Calculated properties

Q: What does r²SCAN give for Ir5Zn (P4/mmm)?
A: The shortest Ir–Ir distance is 2.68 Å and the dNN(Ir–Zn) is 2.71 Å.

Q: What does r²SCAN+U give for BiMn2O6Sr (I4mm)?
A: The occupation n_2p per O atom is 5.1 and the occupied O 2p band center relative to the Fermi level is -3.48 eV.

Task: estimate the r²SCAN result for CaF12Rb4Zn3 (Im-3m).
Answer: occupation n_4p per Rb atom 6.0, occupied Rb 4p band center relative to the valence band maximum -7.85 eV, occupation n_3d per Zn atom 10, occupied Zn 3d band center relative to the valence band maximum -3.16 eV, occupation n_2p per F atom 5.8 and occupied F 2p band center relative to the valence band maximum -2.35 eV

Task: estimate the r²SCAN result for NSn2Ti4 (Pbam).
Answer: Ti 3d projected DOS at the Fermi level (states/eV per Ti atom) 1.29, Sn 5s projected DOS at the Fermi level (states/eV per Sn atom) 0.023, Sn 5p projected DOS at the Fermi level (states/eV per Sn atom) 0.14 and N 2p projected DOS at the Fermi level (states/eV per N atom) 0.033

Q: What does r²SCAN give for O9Rb2Si4 (P63/m)?
A: The dNN(Si–O) is 1.60 Å and the dNN(Rb–O) is 2.93 Å.

Q: What does HSE06 give for MgNiPdF6 (P42nm)?
A: The calculated VBM–CBM gap is 3.94 eV.

Q: What does r²SCAN give for paralstonite BaC2CaO6?
A: The Pugh ratio (K/G) is 2.34, the longitudinal sound velocity vL is 5.29 km s⁻¹, the transverse acoustic velocity is 2.76 km s⁻¹, the average sound velocity is 3.09 km s⁻¹, the Debye temperature θD is 388 K and the κ_min is 1.1 W/(m·K).

Q: What does r²SCAN give for Pr3(BO3)2Cl3 (P63/m)?
A: The ΔHf is -3.10 eV/atom.

Q: What does r²SCAN give for HfZrZn2Ga (Amm2)?
A: The interband ε2 at 3 eV is 16 and the interband ε2 at 5 eV is 11.

Q: What does r²SCAN give for Pd5SnTi (P4/mmm)?
A: The real part of the dielectric function at 633 nm is -3.9 and the imaginary part of the dielectric function at 633 nm is 48.

Task: estimate the r²SCAN+U result for Zn2VWO6 (P21/c).
Answer: mean Bader basin volume V_Bader of Zn 9.2 Å^3, mean Bader basin volume V_Bader of V 8.0 Å^3, mean Bader basin volume V_Bader of W 9.5 Å^3 and mean Bader basin volume V_Bader of O 11.2 Å^3

Q: What does r²SCAN give for PdRu2Y4 (R-3m)?
A: The real part of the dielectric function at 633 nm is -6.1 and the imaginary part of the dielectric function at 633 nm is 19.

Task: estimate the r²SCAN result for Co6Sc5Zr (Cmmm).
Answer: cell volume per atom 15.6 Å³/atom

Task: estimate the r²SCAN result for Br2Cs3F6Sb (C2/m).
Answer: hull distance 65 meV atom⁻¹, atomisation energy per atom 3.52 eV/atom, theoretical density 3.28 g/cc and ΔEf with SOC -2.474 eV/atom

Task: estimate the r²SCAN + SOC result for C10H18O4Sn2 (P-1).
Answer: valence-band spin-splitting energy 0.00 meV, valence-band spin-splitting coefficient α 0.00 eV Å, conduction-electron spin splitting 0.00 meV and conduction band spin splitting parameter αc 0.00 eV Å

Q: What does r²SCAN give for Cu2Ga3Sc3 (Cmcm)?
A: The dNN(Cu–Ga) is 2.39 Å and the dNN(Sc–Ga) is 2.87 Å.